Calculated properties

r2SCAN+D4 predicts that CdIBr [Pmmn] has a smallest separation ΔE_min to the next band for near-edge hole states of 0.00 eV, an effective hole mass mh* along the direction of smallest mass of 0.49 m₀, a hole effective mass in the heaviest direction of 25.25 m₀, a separation ΔE between the top valence band and the next lower band at the hole band edge of 0.34 eV and an average in-plane electron effective mass of 0.29 m₀.